We ran r²SCAN on Rb2AgRhH6 in P-3m1 (biaxially strained by -3% in the (0001) plane) and found that its unit cell dimension a is 5.789 Å, its unit cell dimension c is 5.309 Å, its density is 4.179 g/cm³, its mean nearest-neighbour distance is 1.975 Å, its smallest first-neighbour distance of hydrogen is 1.671 Å and its longest H bond length in the first coordination shell is 1.671 Å.
We ran HSE on SrCd2Bi2 in C2/m (cell parameters taken from SrZn2Bi2) and found that its softest optical mode frequency at q = 0 (negative if unstable) is 42.35 cm^-1.
When SrPtCu in P-6m2 is calculated with HSE (remark: doubtful: it includes the strain energy of another functional's geometry), the ΔE_f is -0.51 eV/atom.
When Sn5SSe3Te in R3m (+1.5% [0001] uniaxial strain) is calculated with r²SCAN, the cell volume per atom is 28.5 A^3/atom.